Simulation summary

r²SCAN gives MAX-phase Ti<sub>2</sub>CGe (+1.5% strain along [0001], no Poisson relaxation) a density of electronic states g(E) within roughly 0.2 eV on either side of the Fermi level of 0.397 states/eV per atom, a strain energy E<sub>s</sub> of 2.883 meV atom⁻¹ and a σ<sub>uniaxial</sub> (tensile > 0) of 4.518 GPa.

r²SCAN predicts that Ag in Fm-3m, #225 (under 3 GPa pressure) (remark: doubtful) has a density of electronic states g(E) within roughly 0.2 eV on either side of the Fermi level of 0.253 states/eV per atom.

DFT-LDA gives AlB2-type VB<sub>2</sub> in P6/mmm, #191 a density of electronic states g(E) within roughly 0.2 eV on either side of the Fermi level of 0.385 states/eV per atom, an average electron speed at the Fermi level of 5.065 10⁵ m/s, a direction-averaged Drude plasma frequency of 6.217 eV, an ab-plane unscreened plasma frequency of 5.925 eV, an ω<sub>p</sub> ∥ c of 6.764 eV and an orientationally averaged ρλ figure of merit of 6.991 10⁻¹⁶ Ω m².

AM05 gives TiWN<sub>2</sub> in P-6m2, #187 a density of electronic states g(E) within roughly 0.2 eV on either side of the Fermi level of 0.220 states/eV per atom and an average electron speed at the Fermi level of 2.398 10⁵ m/s.

DFT-LDA gives SnP<sub>3</sub> in R-3m, #166 a density of electronic states g(E) within roughly 0.2 eV on either side of the Fermi level of 0.226 states/eV per atom.

RPBE predicts that rutile-type IrO<sub>2</sub> has a density of electronic states g(E) within roughly 0.2 eV on either side of the Fermi level of 0.516 states/eV per atom.

GGA-PBE gives AuCu3-type Pt<sub>3</sub>Lu a density of electronic states g(E) within roughly 0.2 eV on either side of the Fermi level of 0.735 states/eV per atom and an average electron speed at the Fermi level of 3.805 10⁵ m/s.

LAK predicts that CsCl-type RhAl has a density of electronic states g(E) within roughly 0.2 eV on either side of the Fermi level of 0.256 states/eV per atom and an average electron speed at the Fermi level of 5.819 10⁵ m/s.